Calculated properties

DFT (r2SCAN) predicts that PaLuO₄ (No. 166) has a bulk modulus of 207 GPa. DFT (PBEsol) predicts that SnRu₃Sc₄ (No. 229) has a shear modulus of 63 GPa and a Young's modulus of 165 GPa.